| crystal | space group | functional | mean Bader basin volume (Mg) [Å³] | mean Bader basin volume (Ir) [Å³] | mean Bader basin volume (Sn) [Å³] |
|---|---|---|---|---|---|
| SnIrMg4 | P-1 | DFT-r2SCAN | 8.3 | 41.2 | 57.2 |